monoclinic ZrO2 (space group P21/c), Sc on Zr's site next to Y on Zr's site, charge -1, spin 1/2, about C1 symmetry, nucleus: Zr with 7 O at 2.06 to 2.19 Å, 2.18 Å from the atom with the most spin by DD-PBE0 on HSE06 geometries (remark: this charge is never the stable one) -> C<sub>Q</sub>(⁹¹Zr) -25.9 MHz, spin-up minus spin-down electron count in the atom's Voronoi cell -0.014 electrons